aqueous species In(C10H12N2O8)(OH)²⁻, distorted capped trigonal prismatic, singlet, ligand bound by 2 amine N and 4 carboxyl O; ligand, in any protonation state: ethylenediaminetetraacetate | ωB97M-V/SMD//B3LYP-D4 with no outer waters | lowest indium–carboxyl oxygen Wiberg bond order: 0.27 | highest WBI among the bonds from In to the ligand's carboxyl O atoms: 0.32 | lowest Wiberg bond order from In to the ligand's amine N: 0.24 | highest Wiberg bond order from In to the ligand's amine N: 0.25 | In–OH Wiberg bond index: 0.53